1. Ag$_{2}$CuSn (Pmm2), at p = 5 GPa: PET-MAD-S 1.6 (machine-learned potential) volume 16 Å³/atom
2. Ta$_{3}$Co$_{8}$Al (R3m): TPSS net moment 0.3 μB/atom
3. InAlSb2 (P-4m2), at 8 GPa: PBEsol theoretical band gap 0.7 eV
4. CoMnAs2 (Pmn21), at 16 GPa: PBE theoretical band gap 0.0 eV
5. CuSiN₂ (P-6m2, #187): PBE+D3(BJ) (remark: doubtful) energy of formation 0.5 eV/atom
6. CdHgZn$_{2}$S$_{4}$ (P3m1), (0001)-plane biaxial strain: -1%: Stillinger-Weber (force field) volume 22 Å³/atom
7. La3CoAl2O9 (P4/mmm): PBEsol density 6.949 g/cm³, mean distance to the nearest neighbour 2.037 Å, lattice constant a 3.772 Å, lattice constant c 11.31 Å, mean distance from the Co site to its 6 nearest neighbours 1.886 Å
8. Hf$_{2}$Zr$_{3}$N$_{5}$ (C2/m): PBEsol shortest distance from N to its first shell of neighbours 2.227 Å, longest distance from N to its first shell of neighbours 2.301 Å
9. CaSO4 (Pmn21): HSE06@PBE theoretical smallest direct gap 7.795 eV
10. CdSn3O4 (P4mm): optB88-vdW (remark: doubtful) mean electron mass 1.15 m_e
11. NASICON-type RbSn$_{2}$P$_{3}$O$_{12}$, uniaxial [0001] strain of +1.6%, laterally clamped: PET-MAD-S 1.6 (machine-learned potential) energy relative to the unstrained cell 1.780 meV/atom, uniaxial stress, positive in tension 2.638 GPa
12. MgAl2HfO6 (R32): LDA hole mass (harmonic mean over directions) 0.820 m_e
13. Ga3PAs2 (P3m1): r2SCAN+D3(BJ) hole mass (harmonic mean over directions) 0.138 m_e
14. Y$_{2}$InN$_{3}$ (Immm): PBE mean electron mass 0.38 m_e
15. InSc$_{3}$O$_{6}$ (Cm): PBE mean distance from the Sc site to its first shell of neighbours 2.131 Å
16. B5AlN6 (R3): WC (remark: doubtful: it includes the strain energy of another functional's geometry) energy of formation -1.2 eV/atom
17. Sn$_{2}$SSe, ultrathin sheet: PBE mean in-plane Young's modulus of the sheet 26.28 N/m
18. FeCoNi$_{2}$ (Pmma): EAM (force field) bulk modulus 160 GPa
19. Cs4SnPb3Br12 (Im-3m): LAK hole mass (harmonic mean over directions) 0.182 m_e
20. Sc5GaN6 (P2/m): SevenNet-l3i5+D3(BJ) (machine-learned potential) energy of formation -1.8 eV/atom
21. 3C-SiC, +3% strain applied along the [110] axis: PW91 theoretical band gap 1.1 eV; vs measured: unstrained SiC (β (cubic, 3C), F-43m): band gap 2.3 eV
22. TaW$_{6}$ (Fmmm), (010)-plane biaxial strain: -2%: EAM (force field) volume 16 Å³/atom
23. CoSe$_{2}$ (Pa-3), keeping the CoTe$_{2}$ lattice: PBEsol (remark: doubtful) density of states within about 0.4 eV of the Fermi level 0.640 states/eV per atom
24. BaReO$_{3}$ (P6$_{3}$/mmc): PBE density of states at the Fermi level 0.185 states/eV per atom
25. defect chalcopyrite ZnGa$_{2}$S$_{4}$: PBEsol (remark: doubtful) mean distance to the nearest neighbour 2.290 Å
26. In4Ga2Sb3As3 (Cm): PBEsol mean distance from the Sb site to its 4 nearest neighbours 2.736 Å
27. Ti3VC2N2 (R-3m), +0.8% uniaxial strain along [0001]: PBE mean transverse strain -0.186 %
28. ZrTaTi$_{2}$Si$_{4}$ (Pmmm), (100)-plane biaxial strain: -1.2%: PET-OMAD-S (machine-learned potential) energy relative to the unstrained cell 2.242 meV/atom, mean in-plane stress, positive in tension -1.969 GPa
29. GeSb$_{2}$Se$_{2}$Te$_{2}$ (I-4m2): r2SCAN density 6.082 g/cm³, mean distance to the nearest neighbour 2.880 Å, lattice constant a 5.935 Å, lattice constant c 11.31 Å, mean distance from the Sb site to its 6 nearest neighbours 2.966 Å
30. LaTiAl2O6 (P4/mmm): MACE-MPA-0 (machine-learned potential) lowest optical phonon at the zone centre (negative if imaginary) -271.8 cm⁻¹
31. TaVF (Cm), (001)-plane biaxial strain: +3%: r2SCAN density of states within about 0.2 eV of the Fermi level 0.603 states/eV per atom, mean Fermi velocity 3.498 10⁵ m/s
32. Pd$_{2}$NiSi$_{6}$ (Immm): WC+SOC theoretical band gap 0.0 eV